DFT results

[SevenNet-0 (machine-learned potential)] CdGeSe2 in P4/mmm (remark: without LO-TO splitting): highest zone-center phonon = 133 cm-1
[PBEsol on HSE06 bands + spin-orbit coupling] ScAl3N4 in Amm2, at 8 GPa: electron mobility at 300 K (mean over directions) = 331.5 cm²/(V s)
[PET-MAD-S 1.6+D3(BJ) (machine-learned potential)] RaSrBr4 in R-3m, +1% biaxial strain in the (0001) plane: volume = 37.0 Å³/atom
[MACE-MPA-0 (machine-learned potential)] Sn6S5Se in P-3m1: bulk modulus = 56 GPa
[rev-vdW-DF2] GaAsSiSe in P3m1: bulk modulus = 32 GPa
[DFT-r2SCAN] luzonite-type In0.75Ga0.25As in P-43m: formation energy = -0.39 eV/atom
[DFT-r2SCAN] Ni4InSb in C2/m, fixed Ni4AgSb cell: density of states within about 0.2 eV of the Fermi level = 0.622 states/eV per atom
[DFT-r2SCAN] In3AlN2As2 in Cm (remark: without LO-TO splitting): highest zone-center phonon = 620 cm-1
[DFT-r2SCAN] Ag8SF6 in R-3: volume = 15.9 Å³/atom
[DFT-HSE06] K2Li2ZrSe4 in C2/m: computed smallest direct gap = 1.702 eV
[DFT (LDA)] CuAgB2S4 in I-4: computed band gap = 1.80 eV
[DFT-PBEsol] LaAgAu3In in R3m: bulk modulus = 110 GPa